First-principles data

β-Si3N4 [P63/m], (C_Si–C_Si) defect complex, charge -1, spin 1/2, about C1 symmetry, nucleus: Si with 4 N at 1.63 to 1.80 Å, 2.98 Å from the atom with the most spin by r2SCAN on HSE06 geometries (remark: this charge is never the stable one; the isotropic part lacks core polarization) => Fermi-contact hyperfine coupling a for silicon-29 -48.8 MHz, anisotropic part b of the silicon-29 hyperfine interaction (where A∥ = a + 2b) -2.63 MHz
Si-I, (C_i–Ge_Si) defect complex, charge +1, spin 1/2, about Cs symmetry, nucleus: Si with 1 C at 1.77 Å and 2 Si at 2.29 Å, 1.77 Å from the atom with the most spin by DD-PBE0 on HSE06 geometries (remark: sensitive to the k-mesh; rough, as it's sensitive to the k-mesh; the isotropic part lacks core polarization) => Fermi-contact hyperfine coupling a for silicon-29 27.7 MHz, anisotropic part b of the silicon-29 hyperfine interaction (where A∥ = a + 2b) 0.11 MHz
4H-SiC [P63mc], vacancy of C next to a vacancy of Si, 4H polytype, charge -1, spin 1/2, on the quasi-cubic site of C and the quasi-cubic site of Si, about Cs symmetry, nucleus: Si with 4 C at 1.80 to 1.92 Å, 4.84 Å from the atom with the most spin, mean of 2 alike by hybrid DFT (HSE06) (remark: the isotropic part lacks core polarization) => Fermi-contact hyperfine coupling a for silicon-29 3.68 MHz, anisotropic part b of the silicon-29 hyperfine interaction (where A∥ = a + 2b) -0.66 MHz
α-quartz SiO2 [P3221], (C_Si–C_O) defect complex, charge +1, spin 1/2, about C1 symmetry, nucleus: Si with 3 O at 1.60 to 1.62 Å and 1 C at 1.93 Å, 1.93 Å from the atom with the most spin by DD-PBE0 on HSE06 geometries (remark: the isotropic part lacks core polarization) => Fermi-contact hyperfine coupling a for silicon-29 49.2 MHz, anisotropic part b of the silicon-29 hyperfine interaction (where A∥ = a + 2b) 2.02 MHz